First-principles data

Calculations on the ligand transfer F* + AlCl3 → Cl* + AlFCl2, which hands Cl to a top Ga atom (originally bonded to 5 F) on GaF₃(011̄2) (5-fold-coordinated site) (surface area of 2.01 nm² per cell) with rev-vdW-DF2//r2SCAN+rVV10 (remark: not checked against measurements) yield an energy of the most strongly bound state found (relative to the separated reactants) of -2.70 eV. With rev-vdW-DF2//r2SCAN+rVV10, we obtain for the ligand transfer F* + CCl4 → Cl* + CFCl3, which hands Cl to a top Hf atom (originally bonded to 6 F) on (100) HfF₄ surface (surface area of 1.52 nm² per cell) (remark: not checked against measurements) an energy of the most strongly bound state found (relative to the separated reactants) of -0.27 eV and a reaction energy (from the most strongly bound state found to the separated products) of 0.35 eV. Calculations on the ligand transfer F* + GaCl3 → Cl* + GaFCl2, which hands Cl to a top Hf atom (originally bonded to 5 F and 1 O) on amorphous HfO₂ (6.7 F nm⁻²) (surface area of 1.19 nm² per cell) with ωB97M-V//r2SCAN+rVV10 (remark: not checked against measurements; one patch of a glass that a learned potential made; the surface is metastable, as it has a lower form) yield an energy of the most strongly bound state found (relative to the separated reactants) of -1.77 eV and a reaction energy (from the most strongly bound state found to the separated products) of 2.36 eV. Calculations on the ligand transfer F* + Sn(acac)2 → acac* + SnF(acac), which hands acac to a top Al atom (originally bonded to 5 F) on alpha-AlF₃ (011̄2), 5-fold coordinated site (surface area of 1.92 nm² per cell) with ωB97M-V//r2SCAN+rVV10 (remark: not checked against measurements) yield an energy of the most strongly bound state found (relative to the separated reactants) of -4.29 eV and a reaction energy (from the most strongly bound state found to the separated products) of 2.79 eV. With HSE06-D3(BJ)//r2SCAN+rVV10, we obtain for the ligand transfer F* + SiCl2(CH3)2 → Cl* + SiFCl(CH3)2, which hands Cl to a top Zn atom (originally bonded to 4 F and 1 O) on fluorinated (101̄0)-oriented wurtzite ZnO, fluorine areal density 11.9×10¹⁴ cm⁻² (surface area of 1.34 nm² per cell) (remark: not checked against measurements; the surface is metastable, as it has a lower form) an energy of the most strongly bound state found (relative to the separated reactants) of -1.68 eV and a reaction energy (from the most strongly bound state found to the separated products) of 0.66 eV. With r2SCAN+rVV10, we obtain for the ligand transfer F* + HBr → Br* + HF, which hands Br to a top Sc atom (originally bonded to 5 F) on ScF₃(100) (5-fold-coordinated site) (surface area of 1.62 nm² per cell) (remark: not checked against measurements) an energy of the most strongly bound state found (relative to the separated reactants) of -1.44 eV and a reaction energy (from the most strongly bound state found to the separated products) of 1.40 eV. With r2SCAN+rVV10, we obtain for the ligand transfer F* + GaCl3 → Cl* + GaFCl2, which hands Cl to a top In atom (originally bonded to 6 F) on (011̄2) InF₃ surface (surface area of 1.17 nm² per cell) (remark: not checked against measurements) an energy of the most strongly bound state found (relative to the separated reactants) of -2.20 eV and a reaction energy (from the most strongly bound state found to the separated products) of 2.23 eV. With rev-vdW-DF2//r2SCAN+rVV10, we obtain for the ligand transfer F* + SiFCl3 → Cl* + SiF2Cl2, which hands Cl to a top La atom (originally bonded to 9 F) on LaF3(0001) (1.33 nm² cell) (remark: not checked against measurements) an energy of the most strongly bound state found (relative to the separated reactants) of -1.07 eV. Calculations on the ligand transfer F* + SiCl3(CH3) → Cl* + SiFCl2(CH3), which hands Cl to a top Mg atom (originally bonded to 5 F) on (110) MgF₂ surface (surface area of 1.58 nm² per cell) with rev-vdW-DF2//r2SCAN+rVV10 (remark: not checked against measurements) yield an energy of the most strongly bound state found (relative to the separated reactants) of -1.03 eV. Calculations on the ligand transfer F* + AlCl2(CH3) → Cl* + AlFCl(CH3), which hands Cl to a top Al atom (originally bonded to 4 F and 2 O) on glassy AlOF (surface area of 1.39 nm² per cell) with r2SCAN+rVV10 (remark: not checked against measurements; one site of one small amorphous model; the starting site has a lower form) yield an energy of the most strongly bound state found (relative to the separated reactants) of -2.12 eV and a reaction energy (from the most strongly bound state found to the separated products) of 2.21 eV. Calculations on the ligand transfer F* + SiHCl(CH3)2 → Cl* + SiHF(CH3)2, which hands Cl to a top Cd atom (originally bonded to 7 F) on (111) CdF₂ surface (surface area of 1.50 nm² per cell) with r2SCAN+rVV10 (remark: not checked against measurements) yield an energy of the most strongly bound state found (relative to the separated reactants) of -1.74 eV and a reaction energy (from the most strongly bound state found to the separated products) of 0.59 eV. Calculations on the ligand transfer F* + Al(CH3)2(OCH3) → OCH3* + AlF(CH3)2, which hands OCH3 to a top Zr atom (originally bonded to 6 F) on (100)-oriented β-ZrF₄ surface (surface area of 1.54 nm² per cell) with rev-vdW-DF2//r2SCAN+rVV10 (remark: not checked against measurements) yield an energy of the most strongly bound state found (relative to the separated reactants) of -2.34 eV and a reaction energy (from the most strongly bound state found to the separated products) of 1.69 eV. With RPBE//r2SCAN+rVV10, we obtain for the ligand transfer F* + SiBr4 → Br* + SiFBr3, which hands Br to a top Ga atom (originally bonded to 3 F and 2 O) on fluorinated β-Ga₂O₃ (010) surface with an F coverage of 11.6 nm⁻² (surface area of 1.37 nm² per cell) (remark: not checked against measurements; the surface is metastable, as it has a lower form) an energy of the most strongly bound state found (relative to the separated reactants) of -0.43 eV and a reaction energy (from the most strongly bound state found to the separated products) of -0.42 eV.